Crystal	Space group	Case	Functional	Remark	Result
gallium arsenide (GaAs)	F-43m	O interstitial at the As-core 90° Shockley partial dislocation, Burgers vector 1/6⟨112⟩, line along ⟨110⟩, glide plane (111), core structure: glide set, with the double-period reconstruction, one defect per 16.0 Å of line	HSE06 on r2SCAN geometries	the same calculation in r2SCAN missed its lab check in Si	binding energy to the dislocation (positive = attractive) at a Fermi level 0.25 eV above the VBM 1.05 eV; binding energy to the dislocation (positive = attractive) at a Fermi level 1.11 eV above the VBM 1.86 eV
SiC	F-43m	Na_i at the C-terminated core of the Lomer dislocation, Burgers vector 1/2⟨110⟩, line along ⟨110⟩, glide plane (001), core structure: 5/7 ring, one defect per 12.3 Å of line	HSE06 on r2SCAN geometries	the same calculation in r2SCAN missed its lab check in Si; the crystal between the cell's cores is strongly sheared	binding energy to the dislocation (positive = attractive) at a Fermi level 0.34 eV above the VBM 4.83 eV; binding energy to the dislocation (positive = attractive) at a Fermi level 2.18 eV above the VBM 4.83 eV